First-principles data

## cubic C (Fd-3m), Co(i), 1×10²⁰ cm⁻³ of defects in the -1 charge state, neglecting phonon-carrier scattering
r²SCAN + T-matrix and Boltzmann transport results
remark: this method missed its lab check on dopants that give free carriers
mean defect scattering rate of 4 THz phonons: 8.6 ns⁻¹
mean defect scattering rate of 6 THz phonons: 800 ns⁻¹
mean defect scattering rate of 8 THz phonons: 180 ns⁻¹
mean defect scattering rate of 12 THz phonons: 120 ns⁻¹
mean defect scattering rate of 16 THz phonons: 210 ns⁻¹
mean defect scattering rate of 24 THz phonons: 190 ns⁻¹

## beta-N4Si3 (P63/m), v(N), charge +2, spin 1/2, on the N site with 3 Si at a mean 1.73 Å, about Cs symmetry, nucleus: N with 3 Si at 1.68 to 1.76 Å, 1.68 Å from the atom with the most spin, mean of 4 alike
DD-PBE0 on HSE06 geometries results
remark: this charge is never the stable one
¹⁴N Fermi contact hyperfine constant: 4.44 MHz
nitrogen-14 anisotropic hyperfine parameter (A∥ − a)/2: 1.21 MHz
¹⁴N quadrupole coupling constant e²qQ/h: -2.19 MHz
spin-up minus spin-down electron count in the atom's Voronoi cell: 0.022 electrons

## antipolar orthorhombic (Pbca) HfO2 with V on 12.5% of the cation sites and compensating vacancies on 3.12% of the cation sites, stress-free, one quasi-random Hf27V4O64 cell
r²SCAN+rVV10 results
remark: not checked against measurements
energy above the polar orthorhombic phase (Pca2_1): 30.2 meV per formula unit

## rock-salt ZnO, stress-free, space group Fm-3m, pseudocubic axes a ≤ b ≤ c
DFT-LDA results
remark: the same calculation in r2SCAN+rVV10 missed its lab check
frequency of the a-polarised soft phonon: 248 cm⁻¹
frequency of the soft mode polarized along b: 248 cm⁻¹
ω_soft (E ∥ c): 248 cm⁻¹
soft-mode share of the a-axis lattice permittivity: 1
relative contribution of the soft mode to the lattice dielectric constant along b: 1
fraction of the c-axis ionic permittivity due to the soft mode: 1

## bare Ru(0001), surface Ru atom (bonded to H and 9 Ru; level with the adsorbate-free surface's top heavy atom) beside intact adsorbed SiH3(NiPr2), coverage 0.99 per nm²
r²SCAN on r²SCAN+rVV10 geometries results
remark: at best metastable, as a reacted form is lower
ground-state QTAIM charge of Ru: -0.03 e
atoms-in-molecules (AIM) charge on Ru with the core vacancy present and its charge counted: -0.30 e

## amorphous InGaZnO4, Ga atom (bonded to 6 O; 3.46 Å from the defect) at interstitial H (charge -1; as H on metal; nearest metals Zn at 1.6 Å, Zn at 1.7 Å, In at 3.2 Å, In at 3.2 Å and Ga at 3.3 Å)
HSE06 on r²SCAN geometries results
remark: such values missed their lab check; a learned potential made the glass; usually not the lowest form at this charge
⁷¹Ga NMR quadrupolar coupling parameter C_Q: 9.1 MHz

## (001)-oriented ferroelectric KNbO3 film (P4mm) sandwiched between short-circuited VN(001) electrodes, 17 cation planes thick, ending in KO, rock-salt VN strained to fit the film, abrupt single-domain model, polarity named as it started
HSE06 band edges on the r²SCAN+rVV10 line-up results
remark: this method missed its lab check; the film lost most of its polarization as it relaxed; carriers spilled into the film in r2SCAN+rVV10, so barriers and fields reflect a pinned band edge, not the interface; rough, as the potential in the film isn't linear
conduction-band offset from the electrode Fermi level (P away from the interface): -0.29 eV
electron Schottky barrier height with polarization pointing toward the interface: -0.31 eV
hole Schottky barrier height with polarization pointing away from the interface: 3.16 eV
p-type SBH (polarization into the interface): 3.18 eV

## gas-phase dissociative ionization e⁻ + GeCl(OEt) → Ge(OEt)⁺ + Cl + 2 e⁻
PBE0-D3(BJ)//ωB97X-D3(BJ) results
remark: not checked against measurements
thermochemical threshold Eth(0 K): 10.72 eV

## ZnO (P63mc) at a doping level of 1.2×10²¹ cm⁻³ (2.78% substitution of O by F), periodically repeated neutral dopants, lattice constants fixed at the undoped r2SCAN values, no SOC
TASK on r²SCAN geometries results
remark: not checked against measurements
EV(doped) − EV(undoped) with the host cores aligned: -0.014 eV
band-unfolding weight of the VBM state: 92 %
F contribution to the valence band maximum: 0.1 %
doping-induced conduction band edge shift (aligned at the host cores): -0.111 eV
band-unfolding weight of the CBM state: 99 %
fluorine character of the conduction band edge: 0.6 %

## dissociation of adsorbed MoO2Cl2 into adsorbed MoOCl2 and O on O-precovered Mo(110) (6.2 O atoms per nm²), A = 1.12 nm²
RPBE//rev-vdW-DF2 results
remark: the layer rearranges into a higher form than its reference, and a lower one may exist; an adsorbed state may be short-lived
reverse Ea relative to isolated adsorbed products: 0.53 eV

## uncovered W(100) substrate, one impact of a neutral 8 eV He atom, perpendicular impact on a slab at 0 K, lateral offsets of 1.45 Å from an uppermost W and 1.35 Å from W lying 1.5 Å below the top, depth positive below the highest host atom
r²SCAN molecular dynamics results
remark: one trajectory, not a mean
projectile dNN (t = 18.9 fs): 1.67 Å
projectile dNN (t = 24.3 fs): 1.65 Å
projectile dNN (t = 56.8 fs): 1.80 Å
projectile dNN (t = 87.4 fs): 2.06 Å
projectile dNN (t = 102.3 fs): 2.67 Å
projectile dNN (t = 111.4 fs): 3.61 Å

## wurtzite GaN (P63mc), interstitial H next to interstitial N, charge 0, atom: Ga with 4 N at 1.86 to 1.94 Å, 2.8 Å from the defect
HSE06 ΔSCF on r²SCAN geometries results
remark: such values missed their lab check, which had only other elements
binding-energy shift of the Ga 2p photoemission peak from its position in the defect-free material: -0.29 eV

## gas-phase ion-pair formation e⁻ + WF5(SMe) → WF4(SMe)⁺ + F⁻ + e⁻
r²SCAN-D4//ωB97X-D3(BJ) results
remark: not checked against measurements
thermochemical threshold Eth(0 K): 9.37 eV

## a Ge dangling bond (backed by two Ge and one O) near the interface of SiO2 on Ge(001), 0.6 Å into the Ge from interface 1, total charge +1, reaction: Ge-H + H in a bond of the channel → bare Ge + H2
hybrid DFT (HSE06) results
remark: one path at one site in one model; an end point may not be fully relaxed; not checked against measurements
IS energy vs. isolated DB⁰ + H2(g) + h⁺ at the Ge VBM: 0.03 eV

## amorphous In-Ga-Zn oxide (In:Ga:Zn = 10:1:1), In atom (bonded to 6 O; 2.88 Å from the defect) at interstitial H (charge -1; as H on metal; nearest metals In at 1.9 Å, In at 2.3 Å, In at 2.9 Å, Ga at 3.1 Å and Ga at 3.4 Å)
DFT (r2SCAN) results
remark: not checked against measurements; a learned potential made the glass; usually not the lowest form at this charge; without the cell's charged background, about 0.2 eV higher per unit of positive charge; with the core hole its sign may differ
initial-state In 1s binding energy relative to the average for indium in the defect-free film: 0.24 eV
In 1s binding energy shift in the initial-state approximation, relative to the same atom without the defect: 0.12 eV

## Zn and Ge co-doped wurtzite AlN (25% and 25% of cation sites, respectively), zero external stress, random alloy modelled by one Al24Zn12Ge12N48 SQS
DFT-LDA results
low-frequency dielectric constant for E ⊥ c, clamped cell: 9.57
clamped static relative permittivity along the c axis: 10.57

## orthorhombic PtSi (Pnma), free-standing (010) nanofilm (thickness 0.9 nm), d = 5 ML, current parallel to [100], T = 300 K
PBEsol on rescaled r²SCAN geometries results
remark: not checked against measurements
width-normalised Sharvin conductance GSh/W: 4.59 G₀/nm
ballistic conductance normalised to cross-sectional area: 0.395 ×10¹⁵ S/m²
per-area ballistic conductance ratio (G/A)/(G/A)_bulk: 0.878
conductivity relative to bulk at the same constant relaxation time: 0.577

## amorphous 4:2:3 indium-gallium-zinc oxide, O atom (bonded to 2 In and 1 Ga at 1.80 to 2.24 Å), defect-free quenched configuration #3
HSE06 on r²SCAN geometries results
remark: such values missed their lab check; a learned potential made the glass
¹⁷O quadrupolar coupling constant C_Q: 5.19 MHz

## Ti-doped wurtzite Al0.67Sc0.33N with Ti on 12.5% of cation sites and charge-compensating vacancies on 4.17% of cation sites, zero external stress, random alloy modelled by one Al24Sc16Ti6N48 SQS
r²SCAN+rVV10 results
crystal volume per cation-sublattice site: 23.16 Å³
c/a ratio: 1.430
mean dimensionless internal parameter, u: 0.4238

## ZrO2:Mg (Pca2₁, 3.12% cation-site substitution, 1.56% of O sites vacant for charge balance), (001)-oriented film at -1% epitaxial strain, biaxial, one Zr31MgO63 special quasirandom structure, uniform switching through the Pbcm phase, oxygen ions passing through the cation planes
r²SCAN+rVV10 results
volume per cation site (TS): 32.91 Å³
calculated band gap (at the transition state): 3.86 eV

## m-HfO2 (space group P21/c) with uncompensated oxygen vacancies at 3.12% of oxygen sites, fully relaxed Hf32O62 supercell
DFT-LDA results
remark: not checked against measurements
average clamped static dielectric constant: 17.9
mean high-frequency relative permittivity: 5.57
minimum principal value of the static relative permittivity tensor at fixed strain: 14.5
median principal value of the static relative permittivity tensor, constant strain: 18.7
ε_max^S (static, largest principal value): 20.6

## Be and Hf co-doped wurtzite GaN (25% and 25% of cation sites, respectively), unstressed single-domain crystal, disorder represented by a single Ga24Be12Hf12N48 quasirandom cell
DFT-LDA results
remark: not checked against measurements
elastic constant C11: 277 GPa
elastic constant C12: 143 GPa
elastic constant C13: 125 GPa
elastic constant C33: 258 GPa
elastic constant C44: 87 GPa

## gaseous TeCl(NCO)
PBE0-D3(BJ) results
coordination bond length Te-Cl, central atom to ligand: 2.326 Å
coordination bond length Te-N, central atom to ligand: 1.999 Å
IAO partial charge of the central Te atom: 0.70 e
Bader charge of the central Te atom: 1.01 e

## tetragonal perovskite O3PbTi, Na(i)
DFT (r2SCAN) results
net atomic charge of Na from Bader analysis, defect charge state +1: 0.83 e